Simulation summary

Co₂SnSi (space group Imm2), (100) in-plane biaxial strain of -3%; r2SCAN; D(E) averaged from about 0.4 eV below to about 0.4 eV above EF 0.523 states/eV per atom
Zr₄Cr₃N₇ (space group C2/m), -3% [100] uniaxial strain; r²SCAN+rVV10; D(E) averaged from about 0.4 eV below to about 0.4 eV above EF 0.282 states/eV per atom; degree of spin polarisation around EF 8.72 %; largest on-site spin moment 3.000 μB
NbInBi (space group Cc); PBE; D(E) averaged from about 0.4 eV below to about 0.4 eV above EF 0.617 states/eV per atom
Sn₂GeSi₄ (space group R3m); PBE; D(E) averaged from about 0.4 eV below to about 0.4 eV above EF 0.145 states/eV per atom
RbAgCuBr4 (space group P4/nmm); PBEsol; D(E) averaged from about 0.4 eV below to about 0.4 eV above EF 0.197 states/eV per atom; ΔE relative to the I4̄m2 configuration 26.98 meV/atom
Ni₆MoSi₆ (space group P6/mmm), (0001) in-plane biaxial strain of +1.2%; PBE (remark: doubtful); D(E) averaged from about 0.4 eV below to about 0.4 eV above EF 0.431 states/eV per atom
Sr2Pd5Cd5 (space group P-6m2), +2.4% biaxial strain in the (0001) plane, other dimensions held; PBE; D(E) averaged from about 0.4 eV below to about 0.4 eV above EF 0.423 states/eV per atom; strain energy per atom 9.893 meV/atom; average in-plane normal stress (+ tensile, − compressive) 2.986 GPa
TiTaHfAl₉ (space group Fmm2); PBEsol; D(E) averaged from about 0.4 eV below to about 0.4 eV above EF 0.319 states/eV per atom
Ti₈Mo₄CN₃ (space group P3̄m1), at p = 8 GPa; r²SCAN+SOC; D(E) averaged from about 0.4 eV below to about 0.4 eV above EF 0.797 states/eV per atom
ReSSe (space group P3m1), constrained to the WSSe lattice; r²SCAN+rVV10; D(E) averaged from about 0.4 eV below to about 0.4 eV above EF 0.679 states/eV per atom; degree of spin polarisation around EF 39.01 %; largest on-site spin moment 0.643 μB
BaMn4O8 (space group R-3m), on the lattice of CaMn4O8; WC; D(E) averaged from about 0.4 eV below to about 0.4 eV above EF 0.395 states/eV per atom; degree of spin polarisation around EF -99.78 %; largest on-site spin moment 2.352 μB
HfW2ZrSi4 (space group Pm); LDA; D(E) averaged from about 0.4 eV below to about 0.4 eV above EF 0.508 states/eV per atom